Compound  System  Theory  Result
aqueous [Cu(C5H5N)(H2O)4]²⁺  square pyramidal, doublet, ligand bound by 1 ring N; ligand, in any protonation state: pyridine  B3LYP-D4/C-PCM with 12 explicit outer waters  mean coordination bond length ⟨Cu–N(ring)⟩ 2.006 angstrom; average Cu–O distance to the coordinated water molecules 2.082 angstrom; nHB donated to outer-shell waters 8; number of hydrogen bonds accepted from outer-sphere water molecules 1
aqueous [Cu(C3H4N2)(H2O)4]²⁺  square pyramidal, doublet, ligand bound by 1 ring N, protonated at ring N; ligand, in any protonation state: imidazole  B3LYP-D4/C-PCM with 12 explicit outer waters  mean coordination bond length ⟨Cu–N(ring)⟩ 1.974 angstrom; average Cu–O distance to the coordinated water molecules 2.096 angstrom; nHB donated to outer-shell waters 9; number of hydrogen bonds accepted from outer-sphere water molecules 2
[Cu(C2H3N3)(OH)]⁰(aq)  linear, singlet, ligand bound by 1 ring N, protonated at ring N; ligand, in any protonation state: 1,2,4-triazole  B3LYP-D4/C-PCM with 12 explicit outer waters  mean coordination bond length ⟨Cu–N(ring)⟩ 1.888 angstrom; average Cu–OH bond length 1.848 angstrom; nHB donated to outer-shell waters 2; number of hydrogen bonds accepted from outer-sphere water molecules 3
aqueous [Cu(C2H2N3)(H2O)5]⁺  octahedral, doublet, ligand bound by 1 ring N; ligand, in any protonation state: 1,2,4-triazole  B3LYP-D4/C-PCM with 12 explicit outer waters  mean coordination bond length ⟨Cu–N(ring)⟩ 1.970 angstrom; average Cu–O distance to the coordinated water molecules 2.203 angstrom; nHB donated to outer-shell waters 8; number of hydrogen bonds accepted from outer-sphere water molecules 5
[Cu(C2H4N4)(H2O)5]²⁺(aq)  octahedral, doublet, ligand bound by 1 ring N, protonated at ring N; ligand, in any protonation state: 3-amino-1,2,4-triazole  B3LYP-D4/C-PCM with 12 explicit outer waters  mean coordination bond length ⟨Cu–N(ring)⟩ 1.998 angstrom; average Cu–O distance to the coordinated water molecules 2.192 angstrom; nHB donated to outer-shell waters 10; number of hydrogen bonds accepted from outer-sphere water molecules 2
[Cu(C7H6N2)(H2O)2]+ in water  T-shaped, singlet, ligand bound by 1 ring N, protonated at ring N; ligand, in any protonation state: benzimidazole  B3LYP-D4/C-PCM with 12 explicit outer waters  mean coordination bond length ⟨Cu–N(ring)⟩ 1.907 angstrom; average Cu–O distance to the coordinated water molecules 2.136 angstrom; nHB donated to outer-shell waters 5; number of hydrogen bonds accepted from outer-sphere water molecules 2
[Cu(C3H4N2)(OH)]⁰(aq)  linear, singlet, ligand bound by 1 ring N, protonated at ring N; ligand, in any protonation state: imidazole  B3LYP-D4/C-PCM with 12 explicit outer waters  mean coordination bond length ⟨Cu–N(ring)⟩ 1.882 angstrom; average Cu–OH bond length 1.848 angstrom; nHB donated to outer-shell waters 2; number of hydrogen bonds accepted from outer-sphere water molecules 2
[Cu(C2H3N3)2(H2O)3]²⁺(aq)  square pyramidal, doublet, ligand bound by 2 ring N, protonated at ring N ×2; ligand, in any protonation state: 1,2,4-triazole  B3LYP-D4/C-PCM with 12 explicit outer waters  mean coordination bond length ⟨Cu–N(ring)⟩ 1.987 angstrom; average Cu–O distance to the coordinated water molecules 2.126 angstrom; nHB donated to outer-shell waters 7; number of hydrogen bonds accepted from outer-sphere water molecules 3
aqueous [Cu(C3H4N2)2]⁺  linear, singlet, ligand bound by 2 ring N, protonated at ring N ×2; ligand, in any protonation state: pyrazole  B3LYP-D4/C-PCM with 12 explicit outer waters  mean coordination bond length ⟨Cu–N(ring)⟩ 1.892 angstrom; nHB donated to outer-shell waters 2; number of hydrogen bonds accepted from outer-sphere water molecules 1